Computed values

1. β-silicon nitride, pair made of titanium at the silicon position and a silicon-on-nitrogen antisite defect, charge +2, spin 3/2, on the N site with 3 Si at a mean 1.74 Å, about Cs symmetry, nucleus: Si with 4 N at 1.72 to 1.79 Å, 3.5 Å from the atom with the most spin, mean of 2 alike: r²SCAN on HSE06 geometries (remark: the ground state is unsure) spin density integrated over the atom's Voronoi cell 0.004 electrons